Calculated properties

Cl-for-Si substitution at the (011) twin boundary of C54-TiSi₂, 3.53 solute atoms per nm², with a the shortest axis and c the longest by r2SCAN => shortest Cl-Ti distance 2.51 Å, shortest Cl-Si distance 2.75 Å, Bader charge of the Cl solute -0.81 e, expansion normal to the boundary, relative to the clean one 0.08 Å